Calculated properties

When o'-P₂O₅ is calculated with r2SCAN+rVV10 and r2SCAN, the ν of the strongest IR band is 958 cm^-1, the absolute infrared intensity of the most intense band is 1697 km/mol, the infrared intensity sum is 5986 km/mol and the maximum polar LO phonon wavenumber is 1415 cm^-1.
We ran DFT-r2SCAN on Ag2InAsS4 (P1) and found that its ν of the strongest IR band is 289 cm^-1, its absolute infrared intensity of the most intense band is 430 km/mol, its infrared intensity sum is 2654 km/mol and its maximum polar LO phonon wavenumber is 346 cm^-1.